amorphous phase of In-Ga-Zn-O with 5:1:3 cation stoichiometry, Ga atom (neighbours O at 1.94, 1.97, 2.00, 2.02, 2.06 and 2.20 Å; nearest metal Zn at 2.87 Å), pristine, quenched model 4 by r²SCAN ΔSCF (remark: not checked against measurements; a learned potential made the glass) -> Ga 2p binding energy relative to the average for gallium in the defect-free film -0.19 eV
4H-SiC, Fe_Si center, 4H, Si(h) site, neutral defects at 1×10²⁰ cm⁻³, directionally averaged by HSE06 (partly with r²SCAN force constants) + T-matrix and Boltzmann transport (remark: the same calculation in r2SCAN missed its lab check; from a small supercell, whose images affect the defect strongly) -> lattice thermal conductivity reduction at 300 K 43 %, increase in thermal resistivity at 300 K 1.6 m K/kW
inward diffusion of H at the Si-terminated IrSi(011) surface, axes b < a < c, 1.3 H atoms/nm², from its most stable site on the surface to that up to 2.15 Å deep, no tunneling by r²SCAN+rVV10 + harmonic transition-state theory on rescaled rev-vdW-DF2 geometries and vibrations (remark: not checked against measurements) -> log₁₀ k (T = 200 °C, k in s⁻¹) -2.9, log₁₀ k (T = 300 °C, k in s⁻¹) -0.2, log₁₀ k (T = 400 °C, k in s⁻¹) 1.7
rhombohedral AlLaO3, Cl_O center by HSE06 + a hydrogenic model with r²SCAN's band mass (remark: r2SCAN misplaces the host's 4f levels; the host's gap may be too narrow; this method missed its lab check) -> transition level ε(+1/0) measured from the VBM 5.41 eV, transition level ε(+1/0) measured down from the CBM 0.01 eV
polar orthorhombic (Pca21) ZrO2 with Sc on 6.25% of the cation sites and compensating vacancies on 1.56% of the O sites, (001) film, -3% epitaxial strain, one Zr30Sc2O63 SQS supercell by PBEsol (remark: not checked against measurements) -> cell parameter a 5.089 Å, b lattice parameter 4.898 Å, cell parameter c 5.189 Å
*CH3OH + *F → *CH3O + *HF on Ir(111) by rev-vdW-DF2 (remark: this method missed its lab check; a lower minimum lies just before the saddle; the top lies below the separated reactants or products) -> activation barrier from reactants adsorbed at infinite separation 0.20 eV
HfO2 (Pca2_1), F_O center, charge 0, spin 1/2, on the O site with 3 Hf at a mean 2.10 Å, about C1 symmetry, nucleus: Hf with 6 O at 2.06 to 2.38 Å and 1 F at 2.19 Å, with the most spin by DD-PBE0 on HSE06 geometries (remark: hardly checked against measurements for such a metal; this charge is never the stable one; the electron may be partly the host's own; the orbital term is left out, and may be large; the isotropic part lacks core polarization) -> A_iso(¹⁷⁷Hf) -7.31 MHz, axial part (A∥ − A_iso)/2 of the ¹⁷⁷Hf hyperfine tensor 6.77 MHz
the gas-phase dissociative electron attachment e⁻ + IrMeF3 → IrMeF2 + F⁻ by B2GP-PLYP-D3(BJ)//ωB97X-D3(BJ) (remark: not checked against measurements; a ground state's spin is unsure) -> 0 K thermochemical limit for the reaction -0.72 eV
the fcc Cu(111) / 1 atomic plane of hcp Ru(0001) / fcc Cu(111) junction, listed from the bottom up, coherent, strained by up to 6.5%, close-packed rows parallel, the two leads aligned by RPBE (remark: the same calculation in r2SCAN missed its lab check; an idealized interface) -> W_ad of the Ru/upper Cu interface 2.93 J m⁻²
Cl substituting for Si at the Σ11 (113)[1-10] symmetric tilt grain boundary in fluorite CoSi2, one solute atom per 0.94 nm² by RPBE (remark: not checked against measurements; the fracture surfaces are metastable) -> Δ(2γ_int) per solute atom in the Rice-Wang model, solute at its most stable site on either fracture surface (negative = embrittling) -3.35 eV
zincblende InAs, Li_i center, defects of charge +1 at 1 × 10²⁰ cm⁻³, no scattering by free electrons or holes by HSE06 (partly with r²SCAN force constants) + T-matrix and Boltzmann transport (remark: the same calculation in r2SCAN missed its lab check on dopants that give free carriers; the defect's scattering is probably a little low) -> mean phonon-defect scattering rate at 0.5 THz (force-constant perturbation only) 0.017 ns⁻¹, mean phonon-defect scattering rate at 1 THz (force-constant perturbation only) 0.56 ns⁻¹, mean phonon-defect scattering rate at 1.5 THz (force-constant perturbation only) 11 ns⁻¹, mean phonon-defect scattering rate at 2 THz (force-constant perturbation only) 42 ns⁻¹
Cu(111) (clean surface), reaction HfCp(NMe2)3 → Hf(C5H5)(NMe2)2* + NMe2* (HfCp(NMe2)3 = (cyclopentadienyl)tris(dimethylamido)hafnium) at a full inhibitor layer of 1-hexyne (bound by BuCCH → C6H9* + ½ H2; 6.1 per nm²), less one molecule per cell,, supercell area of 1.48 nm² by optB88-vdW//r²SCAN+rVV10 (remark: not checked against measurements; a surface atom is drawn up, over an unknown barrier; from a constrained structure, not a true saddle) -> TS energy relative to separated reactants 3.52 eV, energy barrier with respect to the adsorbed state 4.46 eV, shift of the transition-state energy by the inhibitor, inhibited less uninhibited surface, each at its best site 3.91 eV
a 2-atom Rh cluster on Si(100)-(2×1), with one OH and one H on each dimer, and every OH on the same side of the row, lowest form found, including any reaction with the surface by rev-vdW-DF2 (remark: the same calculation in r2SCAN+rVV10 missed its lab check; an atom lies within the surface; it reacts with the surface, and a lower structure may well be missing) -> energy per atom above the bulk-metal reference 0.71 eV, cohesive energy per atom of the adsorbed cluster, including its bonding to the surface, vs. free atoms (positive = bound) 5.40 eV
bare RuAl(110), C atom (bonded to O and Co, and to 2 Ru and Al of the surface; one of 2 alike) of intact adsorbed CoCp(CO)2, coverage 1.00 per nm² by PBEsol ΔSCF on r²SCAN+rVV10 geometries (remark: not checked against measurements) -> shift in carbon 1s binding energy from that of carbon bonded to oxygen and cobalt in dicarbonyl(cyclopentadienyl)cobalt vapour, once the work function of the surface without the adsorbate is added -2.50 eV
pristine amorphous Al2O3 surface, reaction Al* + Hacnac(g) → Al(acnac)* + H* (on O) (acnac = 4-iminopent-2-en-2-olate) at a top Al atom (originally bonded to 3 O), cell area 1.11 nm² by r²SCAN+rVV10 (remark: not checked against measurements; one patch of a glass that a learned potential made) -> energy change on ligand uptake -2.64 eV
ZnO (P63mc) with Ti on 2.78% of the Zn sites (1.2×10²¹ cm⁻³), periodic array of neutral dopants, at the undoped r2SCAN lattice, no spin-orbit coupling by TASK on r²SCAN geometries (remark: not checked against measurements; dopant states pin the Fermi level, so the carrier count is an estimate) -> mean energy of the second-lowest minority-spin Ti d level in the conduction band (above the valence band edge) 4.14 eV, bottom of the second-lowest minority-spin Ti d level in the conduction band (above the valence band edge) 4.08 eV, top of the second-lowest minority-spin Ti d level in the conduction band (above the valence band edge) 4.38 eV, filling of the second-lowest minority-spin Ti d level in the conduction band 0.0 %, share on Ti of the second-lowest minority-spin Ti d level in the conduction band 79 %
gas-phase bond fission of OsO2Cl2 yielding OsOCl2 + O by PBE0-D3(BJ)//ωB97X-D3(BJ) (remark: not checked against measurements) -> bond strength (BDE, 0 K) 4.65 eV
Na–Ta pair (neutral atoms, isolated), zero of energy at infinitely separated atoms, lowest electronic state obtained by scalar-relativistic CCSD(T) (remark: not checked against measurements) -> E_int at R = 0.6 Å 633.0 eV, E_int at R = 0.7 Å 360.6 eV, E_int at R = 0.8 Å 218.4 eV
F⁻ + CrO⁺ ion-pair channel of gas-phase CrOF under electron impact by PBE0-D3(BJ)//ωB97X-D3(BJ) (remark: not checked against measurements) -> 0 K thermochemical limit for the reaction 10.44 eV
indium zinc oxide (amorphous, 2 In per 1 Zn), O atom (bonded to 3 In and 1 Zn; 3.33 Å from the defect) at an O vacancy holding one H (charge -1; as H on metal; the missing O was bonded to 3 In and 1 Zn; nearest metals Zn at 1.8 Å, In at 1.8 Å, In at 2.2 Å, Zn at 2.9 Å and In at 3.2 Å) by r2SCAN (remark: not checked against measurements; a learned potential made the glass; it may ionize in a larger cell; metals trap two of the electrons, and in HSE06 such forms are almost never as stable as charge +1; without the cell's charged background, about 0.2 eV higher per unit of positive charge; with the core hole its sign may differ) -> initial-state oxygen 1s core-electron binding energy minus its mean value in the film without defects 0.07 eV, initial-state chemical shift of the O 1s XPS binding energy from the same atom's defect-free value 0.12 eV
Bi at the coincidence interface of Cu(111) with β-Si3N4(0001), one solute atom per 0.50 nm², matched at 9:1 surface cells, rotated by 0°, Si3N4 strained by -0.3% and -0.3% by r2SCAN (remark: not checked against measurements; an idealized interface, with no sites tried inside the Si3N4; the conductor would break within itself first; the fracture surfaces are metastable) -> fracture-surface segregation energy of a solute in Cu, from a bulk substitutional site to the Cu fracture surface, negative if bound -3.12 eV
amorphous InGaZnO4 with a low mass density of 5.24 g cm⁻³, O atom (neighbours Zn at 1.89 Å (which has 4 O), Zn at 2.02 Å (4 O), In at 2.15 Å (5 O), In at 2.17 Å (6 O); 2.45 Å from the defect) at interstitial H (charge 0; as H on metal; nearest metals Zn at 1.7 Å, Zn at 2.3 Å, Zn at 2.9 Å, Ga at 3.1 Å and In at 3.4 Å) by r2SCAN (remark: a learned potential made the glass; this form is never the stable one in HSE06) -> s contribution to the local spin moment in the PAW sphere 0.006 electrons, p contribution to the atom's net spin in its projector augmented-wave (PAW) sphere 0.069 electrons
clean NiAl(110), C atom (bonded to 3 H and C; one of 2 alike) of intact adsorbed acetone, coverage = 1.08/nm2 by PBEsol ΔSCF on r²SCAN+rVV10 geometries (remark: not checked against measurements) -> core-level C 1s binding-energy shift (relative to C bonded to 3 H and C in gaseous acetone, after adding the adsorbate-free surface's work function) -2.07 eV
OSiO* → SiO* + O* on Al/Ir-terminated IrAl(110) by harmonic transition-state theory on optB88-vdW//rev-vdW-DF2 (remark: the same calculation in rev-vdW-DF2 missed its lab check on barriers; a pose that displaces a surface atom is lower) -> 300 °C reverse rate constant per site at unit coverages, log10(k/s⁻¹) 9.1